Relaxed structures from a DFT study of S on C's site at the Si core of the Frank partial of vacancy type in SiC (P63mc)

They can include metastable forms and reference structures, such as a clean host or a free molecule. Learned potentials proposed many of the starting structures, and made any amorphous part.

The defect in the dipole's cell (C359SSi360), relaxed in r2SCAN:
720
Lattice="15.9459 -19.0004 0.0069 16.0182 19.0004 0.1043 0 0 12.3107" pbc="T T T"
Si 19.473 -8.432 0.045
C 14.196 -6.485 0.045
C 21.252 -8.998 0.05
Si 24.793 -8.055 0.066
C 19.481 -6.547 0.063
Si 15.982 -5.926 0.06
Si 21.234 -5.863 0.067
C 16.03 -4.058 0.089
C 21.251 -4 0.081
C 10.709 -3.705 0.061
Si 17.794 -3.435 0.09
Si 12.549 -3.334 0.092
C 17.869 -1.565 0.115
Si 16.13 -0.934 0.132
Si 21.341 -0.899 0.106
Si 19.51 1.547 0.141
C 8.988 2.863 0.115
C 14.289 3.409 0.145
C 19.482 3.422 0.118
Si 10.734 3.743 0.145
Si 21.244 3.981 0.108
Si 16.03 4.053 0.128
C 10.688 5.602 0.109
Si 7.121 5.745 0.064
C 21.274 5.849 0.092
C 16.009 5.928 0.108
Si 12.459 6.368 0.109
Si 17.772 6.565 0.099
C 7.128 7.652 0.064
C 12.468 8.247 0.092
C 17.77 8.46 0.084
Si 10.659 8.672 0.085
Si 15.995 9.067 0.085
C 10.661 10.554 0.068
C 12.69 -1.51 0.168
Si 10.98 -0.87 0.223
C 16.111 0.93 0.152
C 21.221 0.92 0.158
Si 14.382 1.549 0.182
C 11.04 0.918 0.28
Si 9.223 1.023 0.39
Si 6.363 0.231 1.224
C 7.998 -3.317 1.407
Si 4.464 -2.306 1.425
C 4.499 -0.357 1.354
C 16.796 -16.747 1.486
C 18.624 -14.197 1.525
C 13.237 -14.032 1.516
Si 15.036 -13.479 1.525
Si 20.412 -13.516 1.549
C 15.044 -11.565 1.546
C 9.731 -11.091 1.526
Si 13.287 -10.815 1.541
C 7.945 -8.383 1.505
Si 11.514 -8.142 1.541
C 6.165 -5.673 1.48
Si 7.971 -5.223 1.464
C 2.631 -2.903 1.457
Si 0.838 0.331 1.459
C 6.352 2.285 1.48
Si 2.68 2.885 1.479
C 20.403 -11.588 1.574
Si 18.611 -10.992 1.563
C 18.599 -9.095 1.579
C 13.267 -8.925 1.555
C 23.923 -8.753 1.604
Si 16.831 -8.453 1.575
Si 22.117 -8.307 1.594
C 16.844 -6.566 1.596
C 22.116 -6.44 1.605
C 11.52 -6.261 1.555
Si 18.61 -5.934 1.604
Si 13.34 -5.828 1.586
Si 23.86 -5.712 1.607
C 18.645 -4.064 1.625
C 13.397 -3.981 1.627
C 23.841 -3.893 1.607
Si 15.183 -3.416 1.633
Si 20.394 -3.4 1.624
Si 9.818 -3.01 1.603
Si 25.48 -2.971 1.612
C 29.127 -2.982 1.614
C 20.485 -1.545 1.644
Si 24.206 -1.077 1.598
C 30.933 -0.305 1.59
C 25.228 0.488 1.56
C 27.36 2.562 1.617
Si 29.192 3.043 1.617
Si 8.041 3.307 1.629
C 22.085 3.36 1.646
Si 23.868 3.797 1.609
C 8.03 5.216 1.616
C 23.931 5.651 1.612
C 18.639 5.93 1.64
Si 25.747 6.012 1.621
Si 9.778 6.093 1.641
Si 15.127 6.53 1.645
Si 20.416 6.502 1.631
C 9.797 7.976 1.626
Si 7.982 8.37 1.606
C 15.124 8.417 1.628
C 20.418 8.389 1.619
Si 23.991 8.725 1.616
Si 13.331 8.929 1.628
Si 18.657 9.071 1.62
C 13.321 10.83 1.613
C 18.643 10.973 1.607
Si 11.509 11.278 1.611
Si 22.203 11.415 1.604
Si 16.861 11.623 1.608
C 11.494 13.193 1.603
C 16.843 13.55 1.594
Si 13.228 14.023 1.613
Si 18.643 14.169 1.584
Si 14.994 16.738 1.577
C 15.275 -1.553 1.672
Si 13.549 -0.915 1.704
Si 18.726 -0.933 1.655
C 13.561 0.926 1.733
C 18.668 0.928 1.679
Si 22.161 1.495 1.7
Si 16.944 1.56 1.688
C 11.676 3.32 1.695
C 16.888 3.438 1.668
Si 13.409 3.986 1.681
Si 18.638 4.051 1.657
C 13.371 5.838 1.652
C 9.949 -1.179 1.792
Si 27.04 0.678 1.811
Si 11.825 1.505 1.793
C 8.764 -0.07 2.039
C 7.284 -0.562 2.61
Si 7.183 -2.511 2.902
Si 3.582 0.307 2.93
C 14.049 -16.684 3.033
Si 15.883 -16.089 3.034
Si 8.847 -7.846 3.044
C 8.833 -5.947 3.021
Si 5.315 -4.949 3.012
C 5.347 -3.003 2.974
C 1.736 -0.325 2.98
C 3.593 2.238 3.008
Si 5.411 2.909 3.029
C 15.918 -14.168 3.057
Si 17.718 -13.551 3.068
Si 12.382 -13.284 3.062
C 17.72 -11.635 3.094
C 12.388 -11.375 3.076
Si 15.945 -10.964 3.09
Si 21.266 -10.885 3.122
Si 10.636 -10.562 3.067
C 15.937 -9.071 3.107
C 21.252 -8.998 3.128
C 10.602 -8.671 3.074
Si 14.179 -8.361 3.1
Si 19.473 -8.432 3.123
Si 24.796 -8.045 3.144
C 14.196 -6.485 3.123
C 19.48 -6.547 3.141
C 24.799 -6.174 3.143
Si 15.982 -5.926 3.138
Si 21.234 -5.863 3.146
Si 10.662 -5.569 3.093
Si 26.515 -5.274 3.148
C 10.709 -3.705 3.139
Si 22.986 -3.311 3.149
C 26.488 -3.341 3.142
Si 28.144 -2.347 3.141
C 23.151 -1.422 3.144
C 28.076 -0.251 3.134
Si 29.969 0.373 3.128
Si 24.405 1.283 3.109
C 24.699 3.115 3.141
C 5.386 4.871 3.081
Si 7.12 5.745 3.143
C 7.127 7.651 3.142
C 10.661 10.555 3.149
C 21.304 10.847 3.145
C 15.978 10.974 3.15
Si 19.54 11.583 3.143
C 14.156 13.474 3.147
C 19.529 13.506 3.126
Si 15.935 14.178 3.133
C 15.907 16.114 3.117
Si 17.737 16.748 3.101
C 16.03 -4.058 3.167
C 21.251 -4.001 3.159
Si 17.794 -3.435 3.168
Si 12.549 -3.334 3.17
C 17.869 -1.565 3.193
C 12.69 -1.51 3.246
Si 16.131 -0.934 3.21
Si 21.346 -0.9 3.183
C 16.112 0.93 3.232
C 21.234 0.92 3.232
Si 19.518 1.546 3.217
C 8.988 2.863 3.193
C 14.289 3.409 3.223
C 19.484 3.421 3.195
Si 26.521 3.363 3.169
Si 10.734 3.743 3.223
Si 21.246 3.978 3.185
Si 16.03 4.053 3.207
C 26.604 5.271 3.162
C 10.688 5.602 3.188
C 21.274 5.848 3.17
C 16.009 5.928 3.186
Si 23.072 6.329 3.155
Si 12.458 6.369 3.188
Si 17.772 6.566 3.177
C 12.467 8.248 3.17
C 23.076 8.207 3.154
C 17.769 8.46 3.162
Si 10.659 8.673 3.164
Si 21.321 8.954 3.155
Si 15.994 9.069 3.164
Si 14.179 11.532 3.153
Si 10.98 -0.87 3.301
Si 14.383 1.549 3.26
C 11.04 0.918 3.358
Si 9.222 1.023 3.468
Si 6.361 0.231 4.303
C 4.498 -0.357 4.433
Si 7.971 -5.223 4.542
C 7.998 -3.317 4.484
C 2.63 -2.903 4.535
Si 4.461 -2.306 4.503
Si 0.797 0.327 4.527
C 16.788 -16.751 4.562
C 18.621 -14.199 4.602
C 13.238 -14.028 4.594
Si 15.034 -13.481 4.602
Si 20.41 -13.517 4.627
C 15.045 -11.565 4.624
C 9.731 -11.086 4.604
Si 18.61 -10.994 4.64
Si 13.288 -10.814 4.619
C 13.267 -8.924 4.633
C 7.945 -8.382 4.583
Si 11.514 -8.141 4.618
C 11.52 -6.261 4.633
C 6.165 -5.673 4.557
C 25.292 0.468 4.621
C 6.352 2.284 4.558
Si 2.67 2.881 4.556
C 20.402 -11.589 4.652
C 18.599 -9.096 4.656
C 23.924 -8.75 4.681
Si 16.831 -8.453 4.652
Si 22.118 -8.306 4.672
C 16.844 -6.566 4.674
C 22.117 -6.439 4.682
Si 18.61 -5.934 4.682
Si 13.34 -5.828 4.664
Si 23.863 -5.71 4.683
C 18.645 -4.064 4.703
C 13.397 -3.981 4.704
C 23.843 -3.892 4.685
Si 15.183 -3.416 4.711
Si 20.395 -3.4 4.702
Si 9.818 -3.01 4.681
Si 25.484 -2.961 4.686
C 29.111 -2.935 4.669
C 15.275 -1.553 4.75
C 20.487 -1.544 4.721
Si 24.219 -1.073 4.674
Si 18.729 -0.933 4.733
C 30.901 -0.304 4.65
Si 27.182 0.544 4.685
C 27.371 2.539 4.681
Si 29.186 3.039 4.684
Si 8.04 3.307 4.707
C 16.889 3.438 4.746
C 22.09 3.357 4.724
Si 23.871 3.803 4.687
Si 18.639 4.051 4.734
C 8.03 5.216 4.693
C 23.931 5.656 4.691
C 13.371 5.838 4.73
C 18.639 5.93 4.717
Si 25.748 6.018 4.701
Si 9.778 6.093 4.719
Si 15.126 6.531 4.722
Si 20.416 6.502 4.708
C 9.796 7.977 4.704
Si 7.982 8.372 4.683
C 15.123 8.419 4.706
C 20.417 8.39 4.696
Si 23.991 8.727 4.694
Si 13.329 8.932 4.706
Si 18.657 9.072 4.698
C 13.318 10.834 4.691
C 18.643 10.974 4.685
Si 11.509 11.293 4.685
Si 22.203 11.415 4.681
Si 16.861 11.627 4.685
C 11.495 13.211 4.677
C 16.843 13.553 4.672
Si 13.214 14.079 4.677
Si 18.642 14.17 4.662
Si 14.973 16.756 4.656
Si 13.549 -0.915 4.782
C 13.561 0.926 4.811
C 18.675 0.928 4.757
Si 22.185 1.492 4.775
Si 16.948 1.56 4.766
C 11.677 3.32 4.772
Si 13.409 3.987 4.758
C 9.949 -1.179 4.87
Si 11.825 1.505 4.87
C 8.763 -0.07 5.117
C 7.284 -0.562 5.688
Si 7.183 -2.511 5.979
C 1.722 -0.325 6.05
Si 3.572 0.306 6.005
C 14.046 -16.687 6.108
Si 15.877 -16.093 6.107
C 15.917 -14.17 6.135
Si 17.716 -13.553 6.145
Si 12.381 -13.285 6.136
Si 10.637 -10.56 6.145
Si 8.847 -7.846 6.122
C 8.833 -5.947 6.098
Si 5.315 -4.949 6.089
C 5.347 -3.003 6.051
Si 24.459 1.271 6.131
C 3.59 2.237 6.084
Si 5.409 2.908 6.106
C 17.719 -11.635 6.172
C 12.387 -11.374 6.154
Si 15.945 -10.964 6.167
Si 21.265 -10.885 6.199
C 15.937 -9.071 6.185
C 21.252 -8.998 6.205
C 10.602 -8.67 6.152
Si 14.179 -8.361 6.178
Si 19.473 -8.433 6.201
Si 24.797 -8.042 6.221
C 14.196 -6.485 6.201
C 19.481 -6.547 6.218
C 24.8 -6.172 6.221
Si 15.982 -5.926 6.215
Si 21.235 -5.863 6.223
Si 10.662 -5.569 6.171
Si 26.516 -5.265 6.222
C 16.03 -4.058 6.245
C 21.252 -4.001 6.236
C 10.709 -3.705 6.216
Si 17.795 -3.435 6.246
Si 12.549 -3.334 6.247
Si 22.987 -3.311 6.224
C 26.492 -3.334 6.22
Si 28.154 -2.331 6.21
C 23.152 -1.423 6.22
C 28.084 -0.267 6.194
Si 29.966 0.36 6.195
C 24.704 3.11 6.212
Si 26.533 3.342 6.219
C 5.385 4.87 6.158
C 26.604 5.264 6.234
Si 7.119 5.745 6.22
C 21.274 5.848 6.247
Si 23.07 6.332 6.231
C 7.127 7.652 6.219
C 12.467 8.248 6.247
C 23.075 8.209 6.232
C 17.768 8.462 6.239
Si 10.659 8.676 6.24
Si 21.32 8.954 6.233
Si 15.993 9.072 6.241
C 10.662 10.559 6.224
C 21.304 10.848 6.222
C 15.974 10.979 6.226
Si 14.175 11.545 6.225
Si 19.54 11.583 6.22
C 14.147 13.491 6.214
C 19.53 13.506 6.203
Si 15.929 14.184 6.208
C 15.902 16.117 6.194
Si 17.73 16.75 6.176
C 17.87 -1.565 6.27
C 12.689 -1.51 6.324
Si 16.131 -0.934 6.288
Si 21.35 -0.901 6.261
C 16.113 0.93 6.308
C 21.251 0.92 6.31
Si 14.383 1.549 6.337
Si 19.527 1.546 6.294
C 8.988 2.863 6.27
C 14.29 3.409 6.3
C 19.485 3.42 6.272
Si 10.734 3.743 6.3
Si 21.247 3.977 6.261
Si 16.03 4.053 6.284
C 10.688 5.602 6.265
C 16.009 5.928 6.263
Si 12.458 6.369 6.265
Si 17.771 6.566 6.254
Si 10.98 -0.87 6.378
C 11.04 0.918 6.435
Si 9.222 1.023 6.545
Si 6.361 0.23 7.378
C 4.498 -0.357 7.506
C 16.788 -16.751 7.639
C 6.165 -5.673 7.635
Si 7.971 -5.223 7.62
C 7.998 -3.317 7.562
C 2.629 -2.903 7.61
Si 4.461 -2.306 7.579
Si 0.796 0.327 7.599
C 6.351 2.284 7.635
Si 2.67 2.881 7.632
C 18.621 -14.199 7.68
C 13.237 -14.029 7.671
Si 15.034 -13.481 7.677
Si 20.41 -13.517 7.704
C 15.045 -11.565 7.701
C 20.402 -11.589 7.729
C 9.731 -11.087 7.68
Si 18.61 -10.994 7.717
Si 13.288 -10.814 7.696
C 18.599 -9.096 7.734
C 13.267 -8.925 7.711
Si 16.831 -8.453 7.73
C 7.945 -8.382 7.661
Si 22.118 -8.306 7.749
Si 11.514 -8.141 7.696
C 11.52 -6.261 7.711
Si 13.34 -5.828 7.742
Si 24.219 -1.076 7.744
C 30.9 -0.304 7.731
C 25.284 0.47 7.684
Si 27.179 0.545 7.693
C 27.369 2.538 7.748
Si 29.186 3.039 7.75
C 16.843 13.553 7.746
Si 13.214 14.079 7.748
Si 18.642 14.17 7.738
Si 14.972 16.756 7.733
C 23.924 -8.75 7.757
C 16.844 -6.566 7.751
C 22.117 -6.439 7.76
Si 18.61 -5.934 7.759
Si 23.863 -5.71 7.759
C 18.645 -4.064 7.78
C 13.397 -3.981 7.782
C 23.843 -3.892 7.762
Si 15.183 -3.416 7.788
Si 20.395 -3.4 7.778
Si 9.818 -3.01 7.759
Si 25.484 -2.963 7.757
C 29.11 -2.934 7.751
C 15.274 -1.553 7.827
C 20.487 -1.544 7.798
Si 18.729 -0.933 7.809
C 18.677 0.928 7.832
Si 16.949 1.56 7.841
Si 8.04 3.307 7.784
C 11.677 3.32 7.85
C 16.89 3.438 7.823
C 22.089 3.359 7.801
Si 23.87 3.804 7.754
Si 13.409 3.987 7.835
Si 18.64 4.051 7.81
C 8.03 5.216 7.77
C 23.931 5.656 7.764
C 13.371 5.838 7.807
C 18.639 5.93 7.794
Si 25.748 6.018 7.77
Si 9.777 6.093 7.796
Si 15.126 6.531 7.799
Si 20.416 6.502 7.785
C 9.796 7.977 7.78
Si 7.982 8.372 7.76
C 15.123 8.419 7.783
C 20.417 8.39 7.773
Si 23.991 8.727 7.771
Si 13.329 8.932 7.781
Si 18.657 9.072 7.775
C 13.318 10.834 7.764
C 18.643 10.974 7.762
Si 11.509 11.292 7.76
Si 22.203 11.415 7.759
Si 16.861 11.627 7.761
C 11.495 13.211 7.753
C 9.948 -1.179 7.947
Si 13.549 -0.915 7.859
C 13.561 0.926 7.887
Si 11.825 1.505 7.947
Si 22.173 1.497 7.871
C 8.763 -0.07 8.195
C 7.283 -0.561 8.765
C 5.347 -3.003 9.128
Si 7.183 -2.511 9.057
C 1.735 -0.325 9.12
Si 3.581 0.307 9.078
C 14.048 -16.684 9.183
Si 15.882 -16.089 9.181
C 15.918 -14.169 9.212
Si 17.718 -13.551 9.222
Si 12.382 -13.285 9.211
C 12.387 -11.375 9.232
Si 15.945 -10.964 9.244
Si 10.636 -10.562 9.223
C 10.602 -8.672 9.229
Si 8.847 -7.846 9.199
C 8.833 -5.947 9.176
Si 10.662 -5.569 9.249
Si 5.315 -4.949 9.166
Si 24.41 1.286 9.164
C 3.593 2.238 9.16
Si 5.411 2.909 9.183
C 5.386 4.871 9.235
C 17.719 -11.635 9.25
Si 21.266 -10.885 9.276
C 15.937 -9.071 9.263
C 21.252 -8.998 9.283
Si 14.179 -8.361 9.256
Si 19.473 -8.433 9.278
Si 24.796 -8.045 9.298
C 14.196 -6.485 9.278
C 19.48 -6.547 9.296
C 24.799 -6.174 9.299
Si 15.982 -5.926 9.293
Si 21.234 -5.864 9.299
Si 26.515 -5.275 9.296
C 16.03 -4.058 9.322
C 21.251 -4.001 9.314
C 10.709 -3.705 9.294
Si 17.794 -3.435 9.323
Si 12.549 -3.334 9.325
Si 22.986 -3.312 9.299
C 26.488 -3.341 9.298
Si 28.143 -2.347 9.279
C 17.869 -1.565 9.347
C 23.151 -1.423 9.295
Si 21.346 -0.901 9.34
C 28.071 -0.25 9.253
Si 29.967 0.373 9.261
C 8.988 2.863 9.347
C 24.697 3.115 9.283
Si 26.521 3.364 9.27
Si 21.245 3.98 9.34
C 26.603 5.271 9.307
C 10.688 5.602 9.342
Si 7.12 5.745 9.297
C 21.274 5.849 9.324
C 16.009 5.928 9.34
Si 23.071 6.329 9.308
Si 12.458 6.369 9.342
Si 17.772 6.566 9.331
C 7.127 7.651 9.296
C 12.467 8.248 9.324
C 23.076 8.207 9.309
C 17.769 8.46 9.317
Si 10.659 8.673 9.316
Si 21.321 8.953 9.31
Si 15.994 9.069 9.318
C 10.661 10.555 9.299
C 21.304 10.847 9.3
C 15.978 10.974 9.303
Si 14.179 11.532 9.297
Si 19.54 11.583 9.297
C 14.155 13.474 9.28
C 19.529 13.506 9.28
Si 15.934 14.178 9.282
C 15.906 16.114 9.27
Si 17.737 16.748 9.251
C 12.689 -1.51 9.401
Si 16.131 -0.934 9.365
C 16.112 0.93 9.384
C 21.238 0.92 9.393
Si 14.383 1.549 9.414
Si 19.519 1.547 9.374
C 14.289 3.409 9.377
C 19.484 3.421 9.35
Si 10.734 3.743 9.377
Si 16.03 4.053 9.361
Si 10.98 -0.87 9.456
C 11.04 0.918 9.513
Si 9.222 1.023 9.623
Si 6.363 0.231 10.456
C 7.998 -3.317 10.64
C 4.499 -0.357 10.585
Si 27.037 0.679 10.569
C 16.796 -16.747 10.715
C 13.236 -14.033 10.749
C 7.945 -8.383 10.738
C 6.165 -5.674 10.712
Si 7.971 -5.223 10.697
C 2.631 -2.903 10.688
Si 4.463 -2.306 10.657
Si 0.837 0.331 10.665
C 25.218 0.49 10.748
C 6.352 2.285 10.712
Si 2.68 2.885 10.708
C 18.623 -14.197 10.757
Si 15.035 -13.479 10.753
Si 20.412 -13.516 10.781
C 15.044 -11.566 10.779
C 20.403 -11.588 10.807
C 9.731 -11.091 10.759
Si 18.611 -10.992 10.794
Si 13.287 -10.815 10.774
C 18.599 -9.095 10.811
C 13.267 -8.925 10.789
C 23.923 -8.753 10.834
Si 16.831 -8.453 10.807
Si 22.117 -8.307 10.826
Si 11.514 -8.142 10.774
C 16.844 -6.566 10.829
C 22.116 -6.44 10.837
C 11.52 -6.261 10.788
Si 18.61 -5.934 10.837
Si 13.34 -5.828 10.819
Si 23.86 -5.712 10.835
C 23.841 -3.893 10.841
Si 9.818 -3.01 10.836
Si 25.482 -2.971 10.831
C 29.126 -2.981 10.808
Si 24.205 -1.08 10.822
C 30.932 -0.304 10.791
C 27.359 2.56 10.812
Si 29.192 3.043 10.817
Si 23.867 3.797 10.834
C 8.03 5.216 10.848
C 23.931 5.651 10.843
Si 7.982 8.369 10.837
Si 23.991 8.725 10.849
C 13.321 10.83 10.842
C 18.643 10.973 10.839
Si 11.509 11.278 10.835
Si 22.203 11.414 10.837
Si 16.861 11.623 10.839
C 11.494 13.193 10.828
C 16.843 13.55 10.825
Si 13.228 14.022 10.812
Si 18.643 14.169 10.816
Si 14.993 16.738 10.812
C 18.645 -4.064 10.858
C 13.397 -3.981 10.86
Si 15.183 -3.416 10.866
Si 20.394 -3.4 10.856
C 15.275 -1.553 10.904
C 20.485 -1.545 10.876
Si 13.549 -0.915 10.937
Si 18.726 -0.933 10.887
C 18.669 0.928 10.91
Si 16.944 1.56 10.919
Si 8.041 3.307 10.861
C 11.677 3.32 10.927
C 16.888 3.438 10.901
C 22.084 3.36 10.88
Si 13.409 3.986 10.913
Si 18.638 4.051 10.888
C 13.371 5.838 10.884
C 18.639 5.93 10.872
Si 25.747 6.012 10.851
Si 9.778 6.093 10.873
Si 15.127 6.53 10.877
Si 20.416 6.502 10.863
C 9.797 7.976 10.858
C 15.124 8.417 10.86
C 20.418 8.389 10.851
Si 13.331 8.929 10.859
Si 18.657 9.071 10.853
C 9.949 -1.179 11.025
C 13.561 0.926 10.965
Si 11.825 1.505 11.025
Si 22.157 1.497 10.954
C 8.763 -0.07 11.272
C 7.284 -0.561 11.843
Si 7.183 -2.511 12.135
Si 5.315 -4.949 12.244
C 5.347 -3.003 12.206
C 1.735 -0.324 12.205
Si 3.584 0.308 12.159
C 3.594 2.239 12.239
C 14.065 -16.666 12.263
Si 15.91 -16.067 12.262
C 15.923 -14.159 12.29
Si 17.724 -13.546 12.3
Si 12.38 -13.289 12.292
C 17.721 -11.632 12.328
C 12.386 -11.378 12.309
Si 15.945 -10.964 12.323
Si 10.636 -10.563 12.3
C 15.937 -9.071 12.34
C 10.601 -8.672 12.307
Si 14.179 -8.361 12.333
Si 8.847 -7.847 12.277
C 8.833 -5.947 12.254
Si 10.662 -5.569 12.327
S 28.046 -0.301 12.348
Si 30.23 0.447 12.35
Si 24.399 1.283 12.296
Si 5.412 2.91 12.261
C 5.386 4.871 12.313
C 15.911 16.109 12.349
Si 17.742 16.747 12.331
Si 21.266 -10.885 12.354
C 24.79 -6.186 12.376
Si 26.503 -5.325 12.378
C 26.471 -3.402 12.376
Si 22.984 -3.309 12.379
Si 28.181 -2.686 12.367
C 23.149 -1.416 12.375
C 24.694 3.109 12.368
Si 26.513 3.344 12.375
C 26.603 5.258 12.39
Si 23.072 6.328 12.387
C 23.076 8.206 12.387
Si 21.321 8.953 12.388
C 21.304 10.847 12.378
C 15.978 10.973 12.382
Si 14.179 11.527 12.38
Si 19.54 11.582 12.376
C 14.152 13.472 12.369
C 19.529 13.505 12.358
Si 15.936 14.172 12.363
